{"formula": "removal of one iodine atom from an isolated CrI₂ molecule to leave CrI", "xc": "PBE0-D3(BJ)//ωB97X-D3(BJ)", "remark": "not checked against measurements", "bond cleavage energy at 0 K [eV]": 2.44}
{"formula": "removal of one oxygen atom from an isolated CrO₂F molecule to leave CrOF", "xc": "B2GP-PLYP-D3(BJ)//ωB97X-D3(BJ)", "remark": "not checked against measurements; spin-contaminated", "bond cleavage energy at 0 K [eV]": 3.65}
{"formula": "the gas-phase dissociation Rh(CO)2 → Rh(CO) + CO", "xc": "CCSD(T)//ωB97X-D3(BJ)", "remark": "not checked against measurements", "bond cleavage energy at 0 K [eV]": 1.48}
{"formula": "removal of one fluorine atom from an isolated NbF₄(NCO) molecule to leave NbF₃(NCO)", "xc": "PBE0-D3(BJ)//ωB97X-D3(BJ)", "remark": "not checked against measurements", "bond cleavage energy at 0 K [eV]": 5.07}
{"formula": "the gas-phase dissociation Fe(NO) → Fe + NO", "xc": "PBE0-D3(BJ)//ωB97X-D3(BJ)", "remark": "not checked against measurements; a ground state's spin is unsure", "bond cleavage energy at 0 K [eV]": 1.36}
{"formula": "gas-phase dissociation Si(O)MeCl → Si(O)Me + Cl", "xc": "ωB97M-V//ωB97X-D3(BJ)", "remark": "not checked against measurements", "bond cleavage energy at 0 K [eV]": 4.61}
{"formula": "the gas-phase dissociation RuH(PF3)2 → RuH(PF3) + PF3", "xc": "PBE0-D3(BJ)//ωB97X-D3(BJ)", "remark": "not checked against measurements", "bond cleavage energy at 0 K [eV]": 1.71}
{"formula": "gas-phase dissociation AlMe2(OCH2CF3) → AlMe(OCH2CF3) + CH3", "xc": "B2GP-PLYP-D3(BJ)//ωB97X-D3(BJ)", "remark": "not checked against measurements", "bond cleavage energy at 0 K [eV]": 3.48}